hexagonal SbNbC₂ (P6₃mc, hexagonal) | PET-MAD-S 1.6 (machine-learned potential) (remark: doubtful: it relaxed to a cell whose proportions differ from the given one's by over 8%) | elastic constant C44: 13.95 GPa | Poisson's ratio (Hill average): 0.298 | longitudinal speed of sound in a polycrystal: 4.710 km/s | transverse speed of sound in a polycrystal: 2.525 km/s | elastic Debye temperature: 318.8 K
TaNbMo2P4 (P3m1) | SevenNet-l3i5 (machine-learned potential) | elastic constant C44: 141.1 GPa
tetragonal CsReS₄ (I4₁/amd, tetragonal) | MACE-MPA-0 (machine-learned potential) | elastic constant C44: 7.29 GPa | Poisson's ratio (Hill average): 0.342 | longitudinal speed of sound in a polycrystal: 2.338 km/s | transverse speed of sound in a polycrystal: 1.145 km/s | elastic Debye temperature: 117.6 K
rhombohedral SnBiSbSe₄ (R3m, rhombohedral) | LDA | elastic constant C44: 40.31 GPa | Poisson's ratio (Hill average): 0.242